RbBaTa$_2$S$_6$ [P$\bar{3}$m1, #164]
functional: hybrid DFT (HSE06)
calculated smallest direct gap: 0.86 eV

KOH·2H$_2$O [Pmm2, #25]
functional: r2SCAN+rVV10
calculated smallest direct gap: 5.04 eV